DFT results

According to r²SCAN+rVV10, K6Li3Al3Sb2As4 (Ibam) has a ρ of 3.10 g/cc, an energy relative to competing phases of 9 meV per atom and a cohesive energy per atom of 2.94 eV atom⁻¹.
At the r2SCAN level, rubidium barium calcium hydride (Rb2Ba2Ca3H12) (R-3, No. 148) shows a ρ of 2.89 g/cc, an energy relative to competing phases of 40 meV per atom and a cohesive energy per atom of 2.63 eV atom⁻¹.
At the r²SCAN+rVV10 level, mercury zinc platinum telluride (HgZn38PtTe40) (Pm, No. 6) shows a ρ of 5.87 g/cc, a cohesive energy per atom of 2.63 eV atom⁻¹ and an electronic density of states at the Fermi level N(EF) of 0.089 per eV per atom.
At the r2SCAN level, ordered Mg0.4Cd0.2Zn0.4S (C2, No. 5) shows a ρ of 3.43 g/cc, an energy relative to competing phases of 22 meV per atom and a cohesive energy per atom of 3.42 eV atom⁻¹.